Simulation summary

Task: estimate the MACE-MPA-0 (machine-learned potential) result for trigonal SrZrTeO6 in P312.
Answer: shear modulus (Hill average) 40.02 GPa, Young's modulus (Hill average) 103.5 GPa, elastic constant C11 185.7 GPa, elastic constant C12 91.83 GPa, elastic constant C13 42.51 GPa and elastic constant C33 94.02 GPa

Q: What does HSE06+D3 give for orthorhombic PbH3Cl in Cmc2_1 (under an applied pressure of 1 GPa)?
A: The volume is 17.2 Å³ per atom.

Q: What does GGA-PBEsol give for HfTiCu in P4/nmm (-1.5% biaxial strain in the (110) plane)?
A: The volume is 16.2 Å³ per atom.

Q: What does DFT-LDA give for BaLi4Sb2 in R-3m?
A: The mean electron mass is 0.35 electron masses.

Q: What does r2SCAN+rVV10+SOC give for trigonal Cd3HfRh8 in P3m1?
A: The volume is 15.9 Å³ per atom.

Q: What does PET-OMAD-S (machine-learned potential) give for La4SbP2Te in P2/m (on the lattice of La4SbP2Se)?
A: The bulk modulus is 77 GPa.

Task: estimate the TASK result for MgCd2Te3 in C2 (+3% shear strain between [100] and [010]).
Answer: theoretical band gap 1.98 eV

Task: estimate the GGA-PBEsol result for trigonal MgScPt2Ga2 in P-3m1.
Answer: volume 16.4 Å³ per atom

Task: estimate the CAM-B3LYP result for hexagonal InLiO2 in P6_3/mmc (at the lattice parameters of YLiO2).
Answer: theoretical smallest direct gap 5.887 eV

Q: What does HSE give for Al8N7As in Fmm2?
A: The theoretical band gap is 1.90 eV.

Q: What does HISS give for hexagonal ZrMn6GaPb5 in P-6m2 (at the lattice parameters of ZrMn6GaGe5)?
A: The net moment is 1.33 μB per atom.

Q: What does GGA-PBEsol give for hexagonal MgPbSSe in P-6m2 (remark: doubtful)?
A: The mean electronic relative permittivity is 10.56 and the long-wavelength refractive index (mean over directions) is 3.250.